Simulation summary

1. monoclinic PdCoFe2B2 in Cm: DFT-PBEsol volume per atom 9.5 Å³/atom
2. hexagonal TaErLi in P6_3/mmc: PET-OMat-S (machine-learned potential) volume per atom 20.4 Å³/atom